Computed values

crystal; space group; case; theory; remark; E_f [eV]
NbReSi4; C2/m; neutral Re-on-Nb antisite, 36-atom cell, from the pure elements; DFT-PBE; -; 0.94
C3Si; P-4m2; neutral missing C atom (next to 2 C and 2 Si), +1% biaxial (001) strain, 32-atom supercell, Si-rich conditions; DFT-PBEsol; -; 1.67
MoW2Si6; C222; neutral missing W atom, supercell size: 36 atoms, reference: pure elements; DFT-PBEsol; -; 2.45
Nb2CN; Pmm2; neutral missing Nb atom (next to 4 C and 2 N), supercell size: 32 atoms, reference: pure elements; DFT-PBE; doubtful: it includes the strain energy of another functional's geometry; 4.07
strontium titanate (SrTiO3); Amm2; neutral missing O atom (site 2 of 2), supercell size: 30 atoms, reference: pure elements; SevenNet-0 (machine-learned potential); -; 5.03
AlInPSb; R3m; neutral missing In atom, supercell size: 28 atoms, reference: pure elements; DFT-r2SCAN; -; 4.13
L1₁-ordered CuPt; -; neutral missing Cu atom, 32-atom supercell, Pt-rich conditions; PET-OMAD-S (machine-learned potential); -; 0.87
Pt3SSe3Te2; P3m1; neutral missing Pt atom (next to 6 Se), supercell size: 36 atoms, reference: pure elements; PBE+D3(BJ); -; 2.77
chromium(III) sulfide (Cr2S3); R-3; neutral B interstitial, 30-atom supercell, Cr-rich conditions; DFT-PBE; doubtful: it includes the strain energy of another functional's geometry; 2.63
half-Heusler NiScSb; -; neutral missing Sb atom, supercell size: 48 atoms, reference: pure elements; DFT-PBE; doubtful: it includes the strain energy of another functional's geometry; 4.79
Ni3CoSi8; Pmmm; neutral missing Ni atom (site 1 of 2), supercell size: 24 atoms, reference: pure elements; PW91; -; 2.45
PtPdSe2S2; P21/c; neutral Pt-on-Pd antisite, 24-atom cell, from the pure elements; DFT-PBE; doubtful: it includes the strain energy of another functional's geometry; 0.03